bare Cu2O(111), reaction InMe3 → InMe2* + Me* (dissociative adsorption), 1.24 nm² cell by r2SCAN+rVV10 (remark: the reference surface relaxed to a lower form; the surface rearranged as it relaxed) → length of the new In-O bond in the product 2.17 Å, length of the new C-Cu bond in the product 1.90 Å
α-quartz SiO2(10-10) with 7.6 vicinal silanols per nm², reaction O-H* + InMe3 → O-InMe2* + CH4 (first ligand exchange), 1.31 nm² supercell by r2SCAN+rVV10 → length of the new In-O bond in the product 2.14 Å